Simulation summary

We ran DFT-r2SCAN on BPd3 (Pnma) and found that its logarithmic average phonon frequency ω_log in r2SCAN is 17.4 meV and its r2SCAN-calculated λ × mean-squared phonon energy is 200 meV².
We ran DFT-r2SCAN on PtRu3 (P-6m2) and found that its logarithmic average phonon frequency ω_log in r2SCAN is 19.0 meV, its clean-limit London penetration depth (r2SCAN) is 34 nm, its clean-limit coherence length (r2SCAN) is 1323 nm and its r2SCAN-calculated λ × mean-squared phonon energy is 181 meV².
We ran DFT-r2SCAN on Ti2ZnGa3 (Cmmm) and found that its logarithmic average phonon frequency ω_log in r2SCAN is 22.4 meV and its r2SCAN-calculated λ × mean-squared phonon energy is 165 meV².
We ran DFT-r2SCAN on C2NbZr (R-3m) and found that its logarithmic average phonon frequency ω_log in r2SCAN is 32.3 meV, its clean-limit London penetration depth (r2SCAN) is 44 nm, its clean-limit coherence length (r2SCAN) is 88 nm, its spread of SC gap Δ(k) over the FS, r2SCAN is 32 % and its r2SCAN-calculated λ × mean-squared phonon energy is 1287 meV².
When C2HfTa (R-3m) is calculated with DFT-r2SCAN, the logarithmic average phonon frequency ω_log in r2SCAN is 27.9 meV, the clean-limit London penetration depth (r2SCAN) is 38 nm, the clean-limit coherence length (r2SCAN) is 200 nm, the spread of SC gap Δ(k) over the FS, r2SCAN is 31 % and the r2SCAN-calculated λ × mean-squared phonon energy is 1215 meV².
We ran DFT-r2SCAN on InTiZn2 (P4/mmm) and found that its logarithmic average phonon frequency ω_log in r2SCAN is 16.9 meV and its r2SCAN-calculated λ × mean-squared phonon energy is 81 meV².
When Ru3Al2Si (Cmmm) is calculated with DFT-r2SCAN, the logarithmic average phonon frequency ω_log in r2SCAN is 22.9 meV and the r2SCAN-calculated λ × mean-squared phonon energy is 227 meV².